Calculated properties

Q: What does diffusion Monte Carlo on cohesion (with LDA's fixed nodes) give for La$_{4}$O$_{4}$(SO$_{4}$)S (C2, No. 5)?
A: The cohesive energy by diffusion Monte Carlo is 6.20 eV per atom.

Task: estimate the diffusion Monte Carlo on cohesion (with LDA's fixed nodes) result for trimagnesium diphosphide (Ia-3, No. 206).
Answer: cohesive energy by diffusion Monte Carlo 3.10 eV per atom

Task: estimate the diffusion Monte Carlo on cohesion (with LDA's fixed nodes) result for BaCu$_{2}$O$_{4}$ (Fmmm, No. 69).
Answer: cohesive energy by diffusion Monte Carlo 3.84 eV per atom

Task: estimate the diffusion Monte Carlo on cohesion (with LDA's fixed nodes) result for LiAgF4 (C2/m).
Answer: cohesive energy by diffusion Monte Carlo 3.01 eV per atom

Experimentally, BeSe (F-43m) has a cohesive energy of 725 kJ/mol (heats of formation).
Q: What does diffusion Monte Carlo on cohesion (with LDA's fixed nodes) give for zinc-blende beryllium selenide (F-43m, No. 216)?
A: The cohesive energy by diffusion Monte Carlo is 3.95 eV per atom.

Task: estimate the diffusion Monte Carlo on cohesion (with LDA's fixed nodes) result for BaSrBe$_{4}$P$_{4}$ (Cmmm, No. 65).
Answer: cohesive energy by diffusion Monte Carlo 3.81 eV per atom

Q: What does diffusion Monte Carlo on cohesion (with LDA's fixed nodes) give for magnesium selenate (Cmcm, No. 63)?
A: The cohesive energy by diffusion Monte Carlo is 4.12 eV per atom.

Task: estimate the diffusion Monte Carlo on cohesion (with LDA's fixed nodes) result for cubic tricesium antimonide (Fm-3m, No. 225).
Answer: cohesive energy by diffusion Monte Carlo 1.73 eV per atom

Q: What does diffusion Monte Carlo on cohesion (with LDA's fixed nodes) give for Sc2BPS6 (R3)?
A: The cohesive energy by diffusion Monte Carlo is 4.69 eV per atom.

Task: estimate the diffusion Monte Carlo on cohesion (with LDA's fixed nodes) result for CsVN2 (Fd-3m).
Answer: cohesive energy by diffusion Monte Carlo 4.45 eV per atom

Q: What does diffusion Monte Carlo on cohesion (with LDA's fixed nodes) give for MgZrN$_{2}$ (R-3m, No. 166)?
A: The cohesive energy by diffusion Monte Carlo is 5.89 eV per atom.

Q: What does diffusion Monte Carlo on cohesion (with LDA's fixed nodes) give for Ca$_{4}$SbPO (P4/nmm, No. 129)?
A: The cohesive energy by diffusion Monte Carlo is 4.09 eV per atom.